Simulation summary

When perovskite CaTiO$_{3}$:La,Al (6 La_Ca + 6 Al_Ti per 8 f.u.) (one quasi-random cell, stress-free, space group Amm2, pseudocubic axes a ≤ b ≤ c) is calculated with DFT-PBEsol (remark: the same calculation in PBEsol on the r2SCAN+rVV10 structure missed its lab check), the optical permittivity along a is 5.00, the optical permittivity along b is 4.97 and the optical permittivity along c is 4.97.